First-principles data

Crystal  Space group  Case  Theory  Remark  Enthalpy of formation [eV/atom]
Cu-Co-Pt-Ni compound Cu5CoPt2Ni6  Cm, no. 8  -  DFT-r2SCAN  doubtful  0.03
Nb-W-Al compound Nb3W3Al2  R32, no. 155  -  DFT-PBEsol  -  -0.12
ZrTeS4  C2/m  sheet, 1 layer  rVV10  -  -0.77
CaLa3InSnGe4  Pm  -  MS2  doubtful: it includes the strain energy of another functional's geometry  -0.80
AsO5Ta  P4/n, no. 85  -  DFT-HSE06  -  -2.10
Ti-Nb-V-Pt compound Ti2NbVPt12  I4/mmm, no. 139  -  mBEEF  doubtful: the cell isn't fully relaxed  -0.82
samarium orthovanadate  I41/a, no. 88  -  DFT-r2SCAN  -  -3.07
molybdenum vanadium rhenium sulfide (Mo2VReS8)  Imm2, no. 44  -  rVV10  -  -0.92
strontium lead zirconium selenide (SrPbZr2Se6)  Pmn21, no. 31  -  DFT-PBEsol  -  -1.30
palladium telluride (Pd3Te4)  C2/m, no. 12  -  SevenNet-0 (machine-learned potential)  -  -0.39
Fe3Co5Ni2  Cm  -  DFT-r2SCAN  doubtful: it includes the strain energy of another functional's geometry  0.04
La-Y-Al compound LaY5Al4  P4/mmm, no. 123  -  r2SCAN+SOC  doubtful: it includes the strain energy of another functional's geometry  -0.37
yttrium zirconium selenide (YZrSe3)  P21/m, no. 11  -  PET-MAD-S 1.6 (machine-learned potential)  -  -1.82
hafnium zirconium nitride (HfZrN2)  P63/mmc, no. 194  -  DFT-r2SCAN  -  -1.97
Ta-W-Mo compound TaWMo2  Imm2, no. 44  -  SevenNet-l3i5 (machine-learned potential)  -  -0.15
As3Ca6Cu6PSb2  P-6, no. 174  -  DFT-PBEsol  -  -0.73
Ni-In-Au-Zn compound Ni8In3AuZn4  Immm, no. 71  -  PET-OMat-S (machine-learned potential)  -  -0.14
Sc-Pd-Au-Ga compound Sc4Pd2AuGa  R-3m, no. 166  -  PET-OMat-S (machine-learned potential)  -  -0.80
GeSnSr2Zn2  P-6m2, no. 187  -  DFT-PBEsol  -  -0.53
Ta-Nb compound Ta4Nb  I4/m, no. 87  -  PET-OMat-S (machine-learned potential)  -  0.00
Rb3TaSe3Te  Cmc21  -  DFT (LDA)  doubtful: it includes the strain energy of another functional's geometry  -1.07
La-Sc-Zn compound LaSc5Zn4  P4/mmm, no. 123  -  DFT (LDA)  doubtful: it includes the strain energy of another functional's geometry  -0.29
Ti6MoCu  I4/mmm  -  DFT (LDA)  doubtful: it includes the strain energy of another functional's geometry  -0.05
Al4As5Ga6P3Sb2  C2, no. 5  -  MACE-MPA-0+D3(BJ) (machine-learned potential)  -  -0.32